Relaxed structures from a DFT study of interstitial H near the interface of SiO2 on 4H-SiC(11-20)

They can include metastable forms and reference structures, such as a clean host or a free molecule. Learned potentials proposed many of the starting structures, and made any amorphous part.

A periodic cell (C80H5O57Si106, net moment 1 μB), relaxed in r2SCAN:
248
Lattice="10.6618 0 0 0 10.0772 0 0.455 0.5969 26.1351" pbc="T T T"
C 8.105 2.114 0.508
Si 2.809 0.158 0.617
C 2.839 2.083 0.566
C 6.419 9.522 0.616
Si 8.121 0.211 0.71
Si 4.576 5.196 0.722
C 4.555 7.082 0.657
C 10.049 7.224 0.732
Si 6.346 7.627 0.665
C 1.088 9.517 0.744
Si 1.034 2.641 0.776
Si 6.331 2.725 0.768
C 0.941 4.535 0.77
C 6.341 4.597 0.809
Si 9.926 5.352 0.781
Si 1.177 7.672 0.884
Si 9.029 2.732 2.133
Si 5.45 0.148 2.161
Si 0.133 0.174 2.22
Si 3.705 2.672 2.184
C 3.689 4.555 2.234
C 7.271 7.109 2.216
Si 9.046 7.773 2.234
C 3.677 9.619 2.186
C 9.019 9.661 2.219
C 5.468 2.038 2.252
C 0.128 2.058 2.257
C 9.033 4.621 2.26
Si 1.915 5.165 2.288
Si 7.254 5.226 2.308
Si 3.722 7.718 2.253
C 1.982 7.036 2.365
Si 2.804 0.169 3.744
C 2.8 2.061 3.733
C 8.141 2.09 3.713
C 6.359 9.618 3.721
Si 8.13 0.197 3.758
Si 1.018 2.682 3.795
Si 6.358 2.685 3.782
C 1.02 4.564 3.814
C 6.355 4.575 3.808
Si 4.582 5.201 3.782
Si 9.913 5.216 3.805
C 4.61 7.101 3.774
C 9.913 7.117 3.779
Si 1.035 7.723 3.824
Si 6.378 7.736 3.763
C 1.03 9.611 3.757
Si 0.136 0.167 5.306
Si 5.469 0.171 5.287
C 0.134 2.059 5.322
C 5.47 2.062 5.311
Si 3.691 2.685 5.29
Si 9.022 2.696 5.293
C 3.693 4.575 5.314
C 9.022 4.582 5.329
Si 1.917 5.206 5.339
Si 7.245 5.21 5.335
C 1.919 7.1 5.345
C 7.25 7.107 5.308
Si 3.697 7.727 5.309
Si 9.022 7.737 5.317
C 3.691 9.615 5.289
C 9.017 9.627 5.295
Si 2.802 0.17 6.837
Si 8.129 0.173 6.839
C 2.8 2.063 6.832
C 8.13 2.067 6.836
C 4.581 7.103 6.842
Si 6.357 7.731 6.844
C 1.022 9.617 6.849
C 6.354 9.618 6.831
Si 1.022 2.689 6.861
Si 6.354 2.688 6.854
C 1.028 4.577 6.87
C 6.356 4.577 6.867
Si 4.58 5.209 6.854
Si 9.914 5.209 6.862
C 9.909 7.107 6.855
Si 1.025 7.73 6.867
C 5.463 2.063 8.394
C 10.792 2.067 8.404
Si 3.685 2.687 8.377
Si 9.017 2.692 8.383
C 3.692 4.575 8.392
C 9.025 4.58 8.396
Si 1.916 5.207 8.403
Si 7.249 5.21 8.4
C 1.913 7.104 8.401
C 7.245 7.105 8.383
Si 3.691 7.728 8.377
Si 9.019 7.732 8.388
C 3.686 9.614 8.379
C 9.015 9.62 8.385
Si 5.462 10.246 8.376
Si 10.793 10.252 8.393
C 2.79 2.057 9.908
C 8.123 2.068 9.931
Si 1.017 2.69 9.946
Si 6.346 2.69 9.938
C 1.029 4.577 9.949
C 6.364 4.577 9.94
Si 4.586 5.202 9.925
Si 9.914 5.212 9.927
C 4.584 7.097 9.905
C 9.916 7.106 9.928
Si 1.028 7.731 9.933
Si 6.359 7.731 9.913
C 1.015 9.621 9.935
C 6.345 9.619 9.925
Si 2.793 10.24 9.918
Si 8.125 10.25 9.921
Si 3.672 2.681 11.433
C 7.272 7.105 11.447
Si 3.698 7.716 11.428
C 5.448 2.068 11.489
C 10.775 2.079 11.513
Si 9.006 2.693 11.468
C 3.695 4.563 11.465
C 9.034 4.579 11.472
Si 1.928 5.212 11.482
Si 7.255 5.21 11.465
C 1.921 7.104 11.469
Si 9.042 7.737 11.462
C 3.676 9.604 11.466
C 9.006 9.624 11.464
Si 5.442 10.254 11.464
Si 10.781 10.258 11.47
C 2.735 2.035 12.922
C 4.642 7.04 12.908
C 8.082 2.047 13.014
Si 6.325 2.689 13.046
C 6.376 4.572 13.033
Si 4.591 5.164 13.001
Si 9.947 5.226 12.98
C 9.943 7.111 13.018
Si 1.065 7.744 13.012
Si 6.38 7.743 12.953
C 0.998 9.619 13.02
C 6.308 9.63 13.003
Si 2.768 10.234 12.998
Si 8.082 10.224 12.993
Si 1.02 2.729 13.053
C 1.078 4.623 13.064
Si 3.566 2.596 14.44
Si 8.974 2.73 14.446
Si 3.849 7.685 14.401
C 9.033 4.612 14.519
Si 7.273 5.303 14.509
C 2.063 7.213 14.546
C 7.254 7.161 14.511
Si 9.008 7.713 14.526
C 3.717 9.527 14.497
C 8.988 9.565 14.484
Si 10.7 10.213 14.511
C 5.353 2.041 14.576
C 10.723 2.034 14.582
C 3.72 4.5 14.59
Si 1.991 5.329 14.598
Si 5.446 10.226 14.586
H 8.493 9.936 15.388
H 2.881 2.093 15.646
O 4.745 7.26 15.745
O 0.957 5.07 15.845
O 3.059 9.476 15.837
O 5.476 2.705 15.897
O 6.426 5.018 15.884
Si 10.018 5.355 15.922
O 9.688 6.951 15.88
O 0.561 9.5 15.898
O 6.192 9.465 15.855
O 8.49 2.338 16.03
O 0.4 2.419 16.013
Si 4.974 4.293 15.978
Si 6.28 7.817 15.968
Si 1.776 8.416 15.962
Si 9.753 2.882 16.873
O 9.64 4.446 17.271
O 4.301 4.646 17.4
O 6.919 7.474 17.435
O 1.624 7.619 17.361
H 10.762 1.489 18.33
O 9.977 2.071 18.365
Si 1.697 7.823 18.95
Si 7.128 8.123 18.906
Si 4.496 4.33 18.953
O 8.574 8.889 18.969
O 5.832 9.07 19.137
O 3.265 8.081 19.235
O 3.959 2.858 19.272
O 6.064 4.391 19.32
O 0.591 8.972 19.336
O 3.715 10.467 19.639
O 7.817 2.586 19.887
O 3.696 5.37 19.869
O 1.35 6.525 19.868
Si 4.392 9.043 19.865
Si 9.329 2.152 20.003
Si 9.79 9.184 20.008
Si 3.3 1.783 20.245
O 1.688 2.014 20.237
O 7.181 7.103 20.15
O 9.645 0.67 20.431
Si 6.865 3.739 20.555
O 10.174 3.223 20.809
Si 2.44 5.75 20.802
O 7.731 4.874 21.283
Si 1.026 2.994 21.357
O 1.747 4.425 21.401
O 9.707 8.411 21.398
O 4.601 8.653 21.415
O 5.886 3.133 21.649
Si 7.158 6.354 21.585
O 3.7 1.857 21.801
O 3.004 6.642 22.028
O 5.636 6.34 22.144
Si 4.409 7.376 22.397
Si 5.02 2.22 22.655
O 8.098 6.994 22.727
O 1.04 2.284 22.804
Si 8.967 8.35 22.84
O 5.874 0.912 22.994
O 7.971 9.585 23.108
Si 7.18 0.664 23.93
O 8.062 2.033 23.9
O 4.428 7.895 23.913
O 4.584 2.99 23.986
O 10.045 3.747 24.027
O 10.123 8.278 23.965
Si 0.867 3.128 24.187
O 2.238 4.011 24.325
O 7.603 4.567 24.42
Si 8.642 3.299 24.746
Si 3.66 3.679 25.117
Si 3.969 8.352 25.39
Si 10.3 8.981 25.412
O 6.473 10.473 25.379
O 4.319 5.114 25.525
Si 7.775 5.792 25.508
O 7.456 7.417 25.459
O 0.965 9.957 25.513
O 3.874 9.992 25.467
O 9.14 10.116 25.507
O 0.764 2.452 25.647
H 6.017 2.893 25.733
O 9.388 5.642 25.67
O 2.477 7.745 25.694
H 1.926 5.532 26.039

A periodic cell (C80H5O57Si106, charge -1), relaxed in r2SCAN:
248
Lattice="10.6618 0 0 0 10.0772 0 0.455 0.5969 26.1351" pbc="T T T"
C 8.131 2.129 0.534
Si 2.829 0.169 0.628
C 2.865 2.091 0.601
C 6.444 9.533 0.628
Si 8.145 0.228 0.719
Si 4.604 5.206 0.731
C 4.575 7.094 0.665
C 10.071 7.237 0.739
Si 6.367 7.638 0.665
Si 1.061 2.654 0.803
Si 6.36 2.738 0.77
C 0.96 4.549 0.806
C 6.368 4.61 0.819
Si 9.949 5.367 0.793
C 1.109 9.527 0.764
Si 1.193 7.684 0.893
Si 9.045 2.74 2.14
Si 0.147 0.185 2.229
Si 5.472 0.161 2.168
Si 3.727 2.68 2.193
C 7.291 7.119 2.228
Si 9.068 7.784 2.232
C 3.697 9.628 2.204
C 9.036 9.671 2.237
C 5.489 2.05 2.262
C 0.144 2.069 2.285
C 3.711 4.565 2.25
C 9.05 4.632 2.275
Si 1.937 5.178 2.302
Si 7.274 5.235 2.311
Si 3.741 7.726 2.254
C 2.004 7.048 2.38
C 2.814 2.069 3.747
C 8.153 2.096 3.724
C 6.376 9.624 3.732
Si 2.819 0.176 3.752
Si 8.146 0.203 3.762
Si 1.032 2.69 3.808
Si 6.372 2.69 3.785
C 1.038 4.572 3.829
C 6.369 4.581 3.817
Si 4.598 5.208 3.789
Si 9.93 5.222 3.81
C 4.63 7.108 3.782
C 9.934 7.124 3.786
Si 1.055 7.729 3.829
Si 6.398 7.74 3.768
C 1.046 9.618 3.77
Si 0.148 0.173 5.312
Si 5.479 0.172 5.288
C 0.142 2.064 5.333
C 5.478 2.065 5.316
Si 3.7 2.688 5.297
Si 9.031 2.698 5.292
C 3.703 4.579 5.324
C 9.034 4.586 5.332
Si 1.929 5.209 5.348
Si 7.258 5.213 5.339
C 7.268 7.109 5.315
Si 3.715 7.729 5.314
Si 9.039 7.739 5.318
C 3.703 9.618 5.297
C 9.028 9.63 5.303
C 1.937 7.104 5.355
Si 2.809 0.169 6.84
Si 8.138 0.174 6.841
C 2.805 2.064 6.835
C 8.135 2.068 6.83
C 4.596 7.102 6.848
Si 6.37 7.729 6.848
C 6.361 9.617 6.835
Si 1.028 2.688 6.868
Si 6.358 2.688 6.856
C 1.034 4.577 6.876
C 6.364 4.577 6.868
Si 4.59 5.207 6.861
Si 9.921 5.212 6.863
C 9.925 7.108 6.856
Si 1.04 7.729 6.874
C 1.031 9.617 6.853
C 5.462 2.061 8.39
C 10.792 2.064 8.404
Si 3.685 2.683 8.379
Si 9.017 2.688 8.377
C 3.696 4.572 8.395
C 9.027 4.577 8.387
Si 1.921 5.205 8.412
Si 7.251 5.206 8.4
C 1.926 7.101 8.405
C 7.256 7.102 8.385
Si 3.701 7.723 8.383
Si 9.031 7.728 8.391
C 3.69 9.611 8.38
C 9.02 9.616 8.38
Si 5.466 10.243 8.38
Si 10.796 10.247 8.393
C 2.786 2.053 9.902
C 8.117 2.059 9.901
Si 6.342 2.681 9.938
C 1.03 4.572 9.945
C 6.359 4.57 9.934
Si 4.584 5.198 9.936
Si 9.917 5.205 9.921
C 4.592 7.092 9.907
C 9.923 7.099 9.922
Si 1.033 7.724 9.939
Si 6.367 7.723 9.922
C 1.013 9.616 9.933
C 6.346 9.612 9.919
Si 2.791 10.237 9.922
Si 8.123 10.242 9.917
Si 1.013 2.684 9.953
Si 3.659 2.671 11.44
Si 8.996 2.681 11.437
C 9.029 4.571 11.441
C 7.275 7.096 11.449
Si 3.7 7.704 11.439
C 5.433 2.058 11.476
C 10.768 2.071 11.505
C 3.69 4.554 11.466
Si 1.924 5.2 11.487
Si 7.251 5.199 11.469
C 1.925 7.095 11.465
Si 9.047 7.727 11.465
C 3.672 9.595 11.459
C 9.003 9.611 11.451
Si 5.437 10.243 11.46
Si 10.778 10.249 11.479
C 2.724 2.026 12.916
C 8.062 2.03 12.931
C 4.639 7.024 12.908
Si 6.318 2.677 13.036
C 6.362 4.559 13.017
Si 4.582 5.147 13.02
Si 9.941 5.224 12.961
C 9.945 7.105 13.004
Si 1.064 7.73 13.021
Si 6.374 7.727 12.967
C 0.989 9.605 13.011
C 6.295 9.618 12.989
Si 2.753 10.223 12.997
Si 8.075 10.213 12.986
Si 1.003 2.712 13.071
C 1.07 4.61 13.051
Si 3.551 2.584 14.448
Si 8.947 2.722 14.361
C 9.016 4.595 14.433
Si 3.841 7.663 14.41
Si 7.268 5.28 14.5
C 7.244 7.143 14.514
C 2.058 7.183 14.539
Si 9.008 7.671 14.546
C 3.704 9.506 14.485
C 8.972 9.532 14.471
Si 10.679 10.196 14.518
C 5.339 2.029 14.567
C 10.679 2.01 14.568
C 3.704 4.486 14.606
Si 1.962 5.304 14.623
Si 5.434 10.212 14.584
H 8.485 9.92 15.374
H 2.833 2.061 15.627
O 4.744 7.248 15.742
O 8.293 2.308 15.79
O 0.92 5 15.836
O 3.045 9.456 15.813
O 6.182 9.457 15.834
O 5.422 2.668 15.891
O 6.414 4.978 15.859
Si 9.965 5.23 15.916
O 9.676 6.859 15.854
O 0.546 9.43 15.863
O 10.855 2.392 15.984
Si 4.964 4.266 16.022
Si 6.277 7.813 15.992
Si 1.772 8.375 15.977
Si 9.459 2.67 16.905
O 9.441 4.319 17.148
O 1.679 7.538 17.339
O 4.342 4.593 17.462
O 6.901 7.511 17.456
O 9.216 1.741 18.136
Si 7.124 8.203 18.93
Si 4.537 4.203 19.023
Si 1.726 7.724 18.951
O 8.575 8.916 18.965
O 5.792 9.126 19.131
O 4.085 2.677 19.221
H 10.356 3.381 19.153
O 3.318 7.952 19.211
O 0.62 8.846 19.288
O 6.082 4.369 19.414
O 3.515 10.358 19.698
Si 9.498 2.317 19.769
O 1.383 6.425 19.861
Si 4.349 9.011 19.859
Si 9.854 9.316 19.919
O 3.624 5.117 19.968
O 7.884 2.578 20.072
O 7.12 7.177 20.171
O 9.891 0.775 20.25
Si 3.28 1.749 20.255
O 1.726 2.132 20.328
Si 6.966 3.732 20.631
Si 2.388 5.628 20.866
O 10.028 2.947 21.298
O 7.782 4.951 21.299
O 4.586 8.624 21.412
O 9.719 8.553 21.351
Si 0.929 2.936 21.496
O 1.59 4.432 21.576
Si 7.182 6.404 21.586
O 3.799 1.827 21.776
O 5.942 3.252 21.784
O 3.025 6.576 22.033
O 5.676 6.359 22.207
Si 4.407 7.347 22.384
Si 5.062 2.25 22.655
O 8.142 7.064 22.711
Si 9.017 8.419 22.779
O 5.897 0.933 23.026
O 1.228 2.217 22.951
O 8.005 9.609 23.163
Si 7.2 0.685 23.937
O 4.407 7.892 23.911
O 10.161 8.318 23.944
O 8.086 2.04 23.965
O 4.561 2.949 24.023
O 10.111 3.752 24.097
Si 0.925 3.111 24.238
O 2.243 4.067 24.441
O 7.641 4.577 24.437
Si 8.689 3.312 24.743
Si 3.682 3.685 25.135
Si 3.981 8.356 25.379
Si 10.331 8.993 25.391
O 6.491 10.484 25.404
O 4.36 5.113 25.55
Si 7.803 5.807 25.505
O 7.477 7.43 25.476
O 1.003 9.96 25.535
O 3.893 9.995 25.494
O 9.183 10.128 25.543
O 0.793 2.442 25.711
H 6.042 2.899 25.742
O 9.412 5.666 25.69
O 2.496 7.747 25.72
H 1.942 5.535 26.069

A periodic cell (C80H5O57Si106, charge -1), relaxed in r2SCAN:
248
Lattice="10.6618 0 0 0 10.0772 0 0.455 0.5969 26.1351" pbc="T T T"
C 8.092 2.127 0.517
Si 2.788 0.167 0.618
C 2.809 2.087 0.588
Si 6.329 7.636 0.646
C 6.409 9.53 0.597
Si 8.111 0.223 0.696
Si 4.559 5.196 0.705
C 4.536 7.087 0.653
C 10.029 7.238 0.711
C 1.067 9.527 0.748
Si 1.005 2.647 0.76
Si 6.32 2.736 0.754
C 0.919 4.544 0.775
C 6.326 4.608 0.802
Si 9.908 5.369 0.769
Si 1.15 7.684 0.875
Si 5.437 0.163 2.147
Si 9.006 2.744 2.126
Si 0.109 0.186 2.214
C 5.449 2.053 2.25
Si 3.683 2.681 2.178
C 3.671 4.566 2.233
C 7.254 7.122 2.213
Si 3.703 7.725 2.24
Si 9.031 7.786 2.211
C 3.662 9.629 2.193
C 8.998 9.673 2.223
C 0.105 2.071 2.26
C 9.014 4.636 2.26
Si 1.897 5.178 2.28
Si 7.234 5.238 2.294
C 1.963 7.049 2.365
Si 2.788 0.182 3.743
C 2.781 2.075 3.739
C 8.12 2.104 3.718
C 6.342 9.631 3.719
Si 8.114 0.21 3.75
Si 0.998 2.695 3.79
Si 6.337 2.697 3.775
C 1.003 4.578 3.815
C 6.335 4.588 3.806
Si 4.563 5.214 3.775
Si 9.895 5.229 3.797
C 4.595 7.114 3.772
C 9.899 7.132 3.773
Si 1.02 7.735 3.817
Si 6.365 7.747 3.756
C 1.013 9.626 3.76
Si 0.12 0.184 5.306
Si 5.451 0.183 5.28
C 0.115 2.076 5.326
C 5.45 2.076 5.313
Si 3.671 2.699 5.291
Si 9.002 2.71 5.289
C 3.674 4.59 5.316
C 9.005 4.598 5.328
Si 1.898 5.219 5.337
Si 7.227 5.224 5.33
C 1.906 7.116 5.347
C 7.237 7.121 5.307
Si 3.685 7.74 5.306
Si 9.009 7.75 5.309
C 3.674 9.629 5.292
C 8.999 9.642 5.298
Si 2.785 0.184 6.838
Si 8.114 0.19 6.84
C 2.782 2.08 6.837
C 8.113 2.085 6.839
C 4.569 7.118 6.844
Si 6.345 7.745 6.843
C 6.337 9.634 6.832
Si 1.003 2.704 6.866
Si 6.335 2.704 6.855
C 1.009 4.593 6.874
C 6.339 4.594 6.866
Si 4.564 5.223 6.856
Si 9.895 5.227 6.861
C 9.898 7.125 6.852
Si 1.014 7.745 6.871
C 1.006 9.634 6.852
C 5.446 2.082 8.397
C 10.775 2.085 8.412
Si 3.667 2.703 8.382
Si 8.998 2.709 8.39
C 3.676 4.593 8.396
C 9.007 4.598 8.395
Si 1.9 5.225 8.411
Si 7.23 5.227 8.4
C 1.903 7.122 8.405
C 7.234 7.123 8.384
Si 3.68 7.743 8.382
Si 9.01 7.748 8.391
C 3.67 9.632 8.381
C 8.999 9.638 8.384
Si 5.447 10.264 8.381
Si 10.777 10.268 8.396
C 2.774 2.078 9.914
C 8.106 2.086 9.931
Si 6.329 2.706 9.946
C 6.345 4.596 9.94
Si 4.568 5.223 9.938
Si 9.901 5.229 9.931
C 4.574 7.117 9.909
C 9.906 7.125 9.926
Si 1.017 7.75 9.944
Si 6.351 7.747 9.923
C 0.998 9.642 9.939
C 6.331 9.637 9.923
Si 2.777 10.262 9.927
Si 8.109 10.267 9.926
Si 0.999 2.71 9.964
C 1.015 4.598 9.953
Si 3.688 7.733 11.444
C 5.43 2.087 11.491
C 10.759 2.103 11.53
Si 3.651 2.7 11.452
Si 8.988 2.713 11.477
C 3.681 4.583 11.477
C 9.02 4.602 11.464
Si 1.914 5.231 11.495
Si 7.241 5.228 11.476
C 1.912 7.127 11.476
C 7.263 7.125 11.452
Si 9.035 7.757 11.471
C 3.662 9.624 11.466
C 8.991 9.644 11.463
Si 5.428 10.271 11.467
Si 10.768 10.28 11.489
C 2.719 2.059 12.933
C 4.631 7.058 12.914
C 8.071 2.072 13.008
C 6.363 4.593 13.029
Si 4.582 5.18 13.029
Si 9.934 5.256 12.986
C 9.935 7.139 13.014
Si 1.056 7.768 13.04
Si 6.368 7.758 12.973
C 0.98 9.646 13.022
C 6.292 9.65 12.996
Si 2.747 10.255 13.008
Si 8.07 10.251 13.004
Si 0.999 2.749 13.097
Si 6.317 2.709 13.053
C 1.067 4.646 13.067
Si 3.836 7.701 14.417
Si 3.553 2.614 14.462
Si 8.954 2.757 14.469
C 9.021 4.636 14.486
Si 7.272 5.323 14.512
C 7.242 7.182 14.519
Si 9.002 7.727 14.548
C 3.704 9.543 14.494
C 8.971 9.582 14.483
Si 10.683 10.24 14.539
C 5.341 2.055 14.576
C 10.695 2.06 14.632
C 3.711 4.517 14.622
Si 1.978 5.351 14.628
C 2.057 7.231 14.563
Si 5.433 10.236 14.594
H 8.482 9.956 15.391
H 2.848 2.094 15.649
O 4.737 7.273 15.742
O 0.941 5.066 15.844
O 3.061 9.506 15.826
O 6.178 9.48 15.846
O 5.452 2.697 15.893
O 6.423 5.012 15.868
Si 9.996 5.338 15.933
O 9.695 6.949 15.857
O 0.559 9.475 15.865
O 8.397 2.376 15.975
Si 4.98 4.291 16.031
Si 6.271 7.832 16.011
Si 1.786 8.434 16.021
O 10.937 2.446 16.052
Si 9.604 2.836 17
O 9.55 4.467 17.224
O 1.69 7.666 17.415
O 4.397 4.579 17.495
O 6.883 7.474 17.454
O 9.504 2.179 18.422
H 10.452 9.916 18.429
Si 4.669 4.102 19.018
Si 1.924 7.639 19.028
Si 7.184 8.114 18.954
O 8.617 8.775 18.998
O 4.099 2.614 19.195
O 3.547 7.802 19.18
O 5.917 9.124 19.174
O 6.249 4.102 19.325
O 3.594 10.26 19.622
O 1.651 6.161 19.664
Si 10.077 9.309 19.744
O 1 8.648 19.821
Si 4.468 8.942 19.851
Si 9.352 2.087 20.031
O 3.959 5.056 20.084
O 7.057 7.011 20.135
Si 3.315 1.631 20.194
O 1.752 2.006 20.215
O 7.815 2.345 20.44
O 9.843 0.683 20.555
Si 6.921 3.637 20.73
O 10.228 3.245 20.762
Si 2.609 5.548 20.812
O 9.703 8.472 21.231
Si 1.038 2.939 21.323
O 7.751 4.856 21.361
O 4.656 8.615 21.427
O 1.838 4.325 21.515
Si 7.198 6.351 21.602
O 3.754 1.711 21.748
O 5.778 3.283 21.803
O 3.08 6.566 21.991
O 5.715 6.343 22.281
Si 4.449 7.34 22.392
Si 4.986 2.184 22.654
O 8.178 7.035 22.686
Si 9.055 8.411 22.659
O 1.033 2.244 22.809
O 5.901 0.916 22.983
O 8.017 9.586 23.112
Si 7.207 0.647 23.891
O 8.067 2.03 23.931
O 4.383 7.893 23.912
O 10.161 8.336 23.89
O 4.476 2.847 24.033
O 10.041 3.764 24.04
Si 0.852 3.11 24.155
O 2.2 4.023 24.365
O 7.585 4.565 24.426
Si 8.638 3.307 24.727
Si 3.622 3.657 25.113
Si 10.3 8.991 25.341
Si 3.947 8.359 25.372
O 6.476 10.469 25.363
O 4.313 5.083 25.525
Si 7.759 5.806 25.483
O 7.436 7.426 25.459
O 0.971 9.962 25.517
O 3.862 9.998 25.487
O 9.154 10.128 25.519
O 0.741 2.451 25.643
H 6.001 2.886 25.73
O 9.368 5.653 25.672
O 2.461 7.748 25.708
H 1.902 5.534 26.039

A periodic cell (C80H5O57Si106, charge +1), relaxed in r2SCAN:
248
Lattice="10.6618 0 0 0 10.0772 0 0.455 0.5969 26.1351" pbc="T T T"
C 8.107 2.11 0.521
Si 2.807 0.154 0.623
C 2.825 2.076 0.593
C 6.422 9.516 0.612
Si 8.123 0.208 0.71
Si 4.576 5.184 0.717
C 4.556 7.074 0.66
C 10.054 7.218 0.742
Si 6.347 7.62 0.659
Si 1.023 2.632 0.776
Si 6.334 2.721 0.767
C 0.937 4.528 0.781
C 6.341 4.592 0.814
Si 9.925 5.349 0.783
C 1.09 9.511 0.758
Si 1.179 7.666 0.889
Si 9.025 2.727 2.135
Si 5.452 0.147 2.159
Si 0.13 0.169 2.225
Si 3.702 2.666 2.187
C 3.689 4.55 2.24
C 7.274 7.105 2.221
Si 3.724 7.71 2.25
Si 9.05 7.768 2.232
C 3.679 9.614 2.197
C 9.018 9.655 2.228
C 5.466 2.035 2.259
C 0.122 2.053 2.268
C 9.031 4.617 2.268
Si 1.917 5.16 2.288
Si 7.253 5.221 2.305
C 1.987 7.03 2.374
Si 2.806 0.164 3.748
C 2.799 2.056 3.744
C 8.139 2.085 3.723
C 6.362 9.613 3.726
Si 8.132 0.192 3.757
Si 1.018 2.677 3.796
Si 6.356 2.679 3.782
C 1.022 4.559 3.82
C 6.354 4.569 3.814
Si 4.583 5.197 3.78
Si 9.915 5.21 3.804
C 4.616 7.096 3.778
C 9.92 7.112 3.785
Si 1.04 7.717 3.823
Si 6.384 7.729 3.763
C 1.032 9.606 3.767
Si 0.139 0.165 5.309
Si 5.47 0.164 5.283
C 0.134 2.055 5.331
C 5.47 2.057 5.319
Si 3.691 2.68 5.292
Si 9.023 2.69 5.291
C 3.693 4.57 5.32
C 9.024 4.577 5.333
Si 1.919 5.2 5.337
Si 7.248 5.205 5.333
C 7.258 7.101 5.312
Si 3.705 7.721 5.308
Si 9.029 7.731 5.315
C 3.694 9.609 5.296
C 9.019 9.622 5.303
C 1.928 7.096 5.352
Si 2.805 0.164 6.837
Si 8.134 0.169 6.839
C 2.803 2.058 6.84
C 8.133 2.063 6.842
C 4.591 7.097 6.848
Si 6.365 7.724 6.842
C 6.358 9.612 6.836
Si 1.026 2.683 6.862
Si 6.356 2.683 6.854
C 1.029 4.571 6.876
C 6.36 4.572 6.87
Si 4.586 5.202 6.853
Si 9.917 5.207 6.86
C 9.92 7.103 6.858
Si 1.035 7.724 6.869
C 1.027 9.612 6.856
C 5.467 2.059 8.4
C 10.796 2.061 8.414
Si 3.69 2.681 8.375
Si 9.02 2.687 8.384
C 3.697 4.57 8.396
C 9.028 4.574 8.398
Si 1.923 5.204 8.402
Si 7.253 5.205 8.395
C 1.926 7.1 8.408
C 7.256 7.1 8.386
Si 3.702 7.721 8.377
Si 9.031 7.726 8.386
C 3.692 9.609 8.384
C 9.021 9.615 8.387
Si 5.468 10.241 8.377
Si 10.798 10.244 8.392
C 2.797 2.053 9.913
C 8.128 2.061 9.933
Si 1.025 2.687 9.947
Si 6.352 2.683 9.938
C 6.367 4.571 9.942
Si 4.592 5.2 9.926
Si 9.923 5.206 9.921
C 4.597 7.093 9.91
C 9.929 7.101 9.928
Si 1.039 7.726 9.934
Si 6.372 7.724 9.915
C 1.021 9.618 9.944
C 6.353 9.613 9.927
Si 2.8 10.237 9.92
Si 8.13 10.242 9.919
C 1.037 4.573 9.951
Si 3.68 2.675 11.436
Si 3.714 7.708 11.436
C 5.455 2.061 11.493
C 10.779 2.075 11.524
Si 9.009 2.689 11.461
C 3.704 4.557 11.471
C 9.041 4.575 11.465
Si 1.941 5.209 11.474
Si 7.262 5.205 11.465
C 1.936 7.102 11.475
C 7.285 7.1 11.453
Si 9.054 7.731 11.457
C 3.686 9.598 11.468
C 9.014 9.618 11.465
Si 5.452 10.245 11.461
Si 10.79 10.25 11.48
C 2.747 2.027 12.928
C 4.655 7.031 12.918
C 8.096 2.042 13.009
Si 1.044 2.727 13.039
Si 6.335 2.682 13.046
C 6.387 4.565 13.03
Si 4.608 5.156 13.007
Si 9.955 5.23 12.966
C 9.959 7.109 13.01
Si 1.079 7.736 13.021
Si 6.391 7.735 12.963
C 1.006 9.618 13.031
C 6.314 9.625 13.003
Si 2.778 10.22 13
Si 8.092 10.219 12.993
C 1.089 4.618 13.059
Si 3.586 2.591 14.44
Si 8.967 2.737 14.444
Si 3.865 7.667 14.42
C 9.04 4.606 14.492
Si 7.28 5.302 14.504
C 7.274 7.158 14.519
Si 9.029 7.703 14.524
C 3.724 9.508 14.499
C 8.999 9.559 14.483
Si 10.712 10.192 14.534
C 5.364 2.029 14.582
C 10.716 2.033 14.576
C 3.736 4.491 14.604
Si 2.017 5.319 14.591
C 2.068 7.189 14.564
Si 5.456 10.208 14.595
H 8.498 9.919 15.389
H 2.872 2.089 15.638
O 0.965 4.92 15.829
O 9.756 6.926 15.846
O 4.769 7.25 15.754
O 3.063 9.47 15.827
O 5.476 2.682 15.898
O 6.451 4.99 15.877
Si 10.004 5.324 15.907
O 0.574 9.476 15.901
O 6.209 9.459 15.854
O 8.445 2.321 15.976
H 0.884 3.322 16.046
Si 4.998 4.277 16.015
Si 6.305 7.812 15.997
Si 1.792 8.397 15.994
O 0.336 2.476 16.069
Si 9.523 2.844 17.049
O 9.587 4.452 17.236
O 4.36 4.604 17.446
O 6.965 7.465 17.44
O 1.649 7.57 17.36
O 9.585 2.069 18.401
Si 7.177 8.098 18.938
Si 4.559 4.258 19.011
Si 1.74 7.763 18.967
O 8.62 8.854 18.986
O 5.868 9.03 19.148
O 3.317 8.025 19.206
O 3.944 2.815 19.293
O 6.134 4.243 19.355
O 0.638 8.887 19.362
O 3.736 10.423 19.6
O 1.42 6.433 19.838
O 3.792 5.329 19.917
Si 4.416 9.008 19.857
Si 9.291 2.078 20.011
Si 9.845 9.168 20.024
O 7.21 7.049 20.156
Si 3.291 1.715 20.253
O 1.693 1.939 20.259
O 7.743 2.394 20.263
O 9.711 0.624 20.492
Si 6.851 3.666 20.695
O 10.175 3.186 20.765
Si 2.491 5.679 20.811
Si 1.007 2.944 21.329
O 7.729 4.838 21.348
O 1.786 4.355 21.387
O 9.733 8.353 21.399
O 4.593 8.633 21.415
Si 7.177 6.329 21.61
O 3.709 1.74 21.808
O 5.747 3.256 21.77
O 3.018 6.599 22.037
O 5.656 6.345 22.169
Si 4.412 7.358 22.397
Si 4.982 2.18 22.686
O 1.025 2.275 22.807
O 8.112 6.978 22.753
Si 8.994 8.329 22.834
O 5.915 0.913 22.973
O 8.003 9.566 23.122
Si 7.203 0.65 23.92
O 8.086 2.017 23.922
O 4.419 7.89 23.915
O 10.047 3.761 24.045
O 10.143 8.263 23.975
O 4.518 2.859 24.059
Si 0.862 3.121 24.178
O 2.226 4.014 24.346
O 7.597 4.553 24.434
Si 8.649 3.294 24.746
Si 3.637 3.657 25.134
Si 3.968 8.348 25.386
Si 10.31 8.973 25.411
O 6.482 10.461 25.375
O 4.325 5.084 25.53
Si 7.774 5.787 25.504
O 7.455 7.412 25.465
O 0.974 9.95 25.53
O 3.879 9.987 25.484
O 9.154 10.107 25.523
O 0.76 2.445 25.648
H 6.018 2.874 25.741
O 9.384 5.642 25.68
O 2.48 7.737 25.707
H 1.92 5.521 26.045
